We ran PET-MAD-S 1.6 (machine-learned potential) on Cs₂PbTe₂ (space group Ibam) (biaxial ε∥ = +1.2%, (001) plane) and found that its volume is 51.9 Å³/atom.

When Fe2Pt5Ni3 (space group C2/m) is calculated with MACE-MPA-0 (machine-learned potential), the volume is 13.7 Å³/atom.